Simulation summary

Ni3In4 [C2/m] was studied in r2SCAN, where its net transport spin polarization along the majority-spin direction equals 0.00 %, its lowest intraband plasma frequency over all polarization directions equals 4.64 eV, its maximum plasma frequency over all directions equals 6.31 eV, its electron mean free path–resistivity product λρ_0 equals 11.3 10⁻¹⁶ Ω m², its resistivity–mean free path product along the most favorable axis equals 8.8 10⁻¹⁶ Ω m² and its ρλ along the worst axis equals 14.5 10⁻¹⁶ Ω m².